We ran harmonic transition-state theory on RPBE//rev-vdW-DF2 on the reaction H2O* + O* → 2 OH* on Si-terminated Mo3Si(110) precovered with 11.8 O per nm² (1.35 nm² cell) (remark: the surface itself rearranges; the layer has a lower arrangement that the search missed; the layer rearranges into a higher form than its reference, and a lower one may exist) and found that its lg(k_rev/s⁻¹) at 300 °C, site-normalised, unit coverages is 0.6.
We ran PBEsol on the band of the Si-O stretch of OH bonded to Si (the higher in wavenumber of 2 such; one mode per cell) at the reacting site after the step O-H* + HfCp(NMe2)3 → O-Hf(C5H5)(NMe2)2* + HNMe2 on hydroxylated (101) face of α-cristobalite SiO2 with 4.9 OH nm⁻² present as single silanols (1.6 nm² cell) (remark: the product may have lower forms) and found that its average interatomic distance in the bonds that stretch is 1.612 Å.
We ran r2SCAN on a Ga atom (bonded to 4 O; 3.53 Å from the defect) at interstitial H (charge -1; as H on metal; nearest metals In at 1.9 Å, In at 2.0 Å, In at 2.7 Å, In at 2.9 Å and In at 3.5 Å) in amorphous mixed oxide of indium, gallium and zinc in the atomic proportions 4:1:1 (remark: not checked against measurements; a learned potential made the glass; usually not the lowest form at this charge; without the cell's charged background, about 0.2 eV higher per unit of positive charge; with the core hole its sign may differ) and found that its Ga 1s binding energy shift without final-state effects, relative to the Ga average in the defect-free film is -0.05 eV and its initial-state Ga 1s core-level binding energy shift relative to the same atom in the defect-free structure is -0.18 eV.
We ran LAK on r2SCAN geometries on an In atom (bonded to 5 O; 3.68 Å from the defect) at an O vacancy (charge +2; the missing O was bonded to 2 In, 1 Ga and 1 Zn; nearest metals In at 2.0 Å, Ga at 2.1 Å, In at 2.6 Å, Zn at 2.8 Å and Zn at 3.2 Å) in amorphous mixed oxide of indium, gallium and zinc in the atomic proportions 3:1:2 (remark: such values missed their lab check, which had only other elements; a learned potential made the glass; includes a lasting rearrangement of the glass) and found that its quadrupole coupling constant C_Q of ¹¹⁵In is 193 MHz.
When the reaction cod* → cyclo[CH2CH2CHCHCH2CHCHCH]* + H* on Ir(100) (cod: 1,5-cyclooctadiene) is calculated with harmonic transition-state theory on RPBE//rev-vdW-DF2, the base-10 logarithm of the forward reaction rate constant in s⁻¹ at 200 °C is 8.6, the base-10 logarithm of the forward reaction rate constant in s⁻¹ at 300 °C is 9.3, the base-10 logarithm of the forward reaction rate constant in s⁻¹ at 400 °C is 9.8, the lg(k_rev/s⁻¹) at 300 °C, site-normalised, unit coverages is 3.7 and the reactive sticking coefficient at 300 °C (log10) is -2.4.
When SiH4* → SiH3* + H* on Br-precovered, Si-terminated TaSi2(10-12) (7.9 Br/nm²) (1.53 nm² cell) is calculated with rev-vdW-DF2 (remark: this method missed its lab check on clean surfaces' barriers; the layer has a lower arrangement that the search missed; the surface itself rearranges; the layer rearranges into a higher form than its reference, and a lower one may exist; may include a further rebuilding of the surface; getting through the layer probably has a higher barrier; it binds differently on the clean surface), the change in apparent activation energy relative to the clean surface, both measured from the gas phase is 1.74 eV.
When C solute at the Σ17 (530)[001] symmetrical tilt GB in bcc W (most stable site, one solute atom per 0.88 nm²) is calculated with r2SCAN, the closest C-W separation at the solute atom is 2.15 Å, the Bader partial charge of the C impurity atom is -1.55 e and the Voronoi volume of the C solute is 10.8 Å³.
We ran r2SCAN+rVV10 on a surface Ti atom (bonded to 5 O, and to Cl of the adsorbate; 0.8 Å below the adsorbate-free surface's top heavy atom; one of 3 alike) beside intact adsorbed ZrCl4 on bare TiO2 anatase (101) surface (coverage 0.86 per nm²) and found that its distance from Ti to its nearest bonded O neighbour is 1.84 Å, its d_max(Ti–O) is 2.01 Å and its substrate–adsorbate bond distance d(Ti–Cl) is 2.48 Å.